compound  symmetry  case  method  remark  isotropic ²⁷Al hyperfine coupling a [MHz]  axial ²⁷Al hyperfine coupling b (A∥ = a + 2b) [MHz]
α-Al2O3  R-3c  Cu on Al's site, charge 0, spin 1, about C3 symmetry, nucleus: Al with 6 O at 1.86 to 1.97 Å, 2.79 Å from the atom with the most spin, mean of 3 alike  r2SCAN on HSE06 geometries  the isotropic part lacks core polarization  -4.31  0.58